Computed values

| compound | symmetry | theory | remark | formation enthalpy [eV per atom] |
|---|---|---|---|---|
| Cd5STe4 | No. 160 | LDA | - | -0.4 |
| GeSi4C5 | I-4 | HSE | doubtful: it includes the strain energy of another functional's geometry | -0.2 |